Calculated properties

Task: estimate the isotropic Eliashberg theory in r²SCAN result for Pd₃B (space group #62).
Answer: r2SCAN-based critical temperature within the isotropic Migdal–Eliashberg formalism 0.0 K

Task: estimate the isotropic Eliashberg theory in r²SCAN result for Y₆CN₂ (space group #12).
Answer: r2SCAN-based critical temperature within the isotropic Migdal–Eliashberg formalism 0.0 K